Computed values

At the rVV10 level, Al2Ge4O11 (space group P-1) shows an orientationally averaged effective hole mass (harmonic average) of 3.103 mₑ, a G_Hill of 31.82 GPa, an E_Hill of 78.94 GPa and a VRH Poisson's ratio of 0.240.